Rb2PtC2 (P-3m1), using the Cs2PtC2 cell parameters / r2SCAN / calculated smallest direct gap: 1.049 eV
SnSi3 (R3m), (0001) biaxial strain, ε = +1.6% / HSE06 / calculated smallest direct gap: 0.791 eV